rutile GeO2 in P42/mnm, #136, vanadium-on-germanium substitution, charge 0, spin 1/2, about D2h symmetry by hybrid DFT (HSE06) → sum of Ge atomic spin populations 0.03 electrons, sum of O atomic spin populations -0.01 electrons, sum of V atomic spin populations 0.98 electrons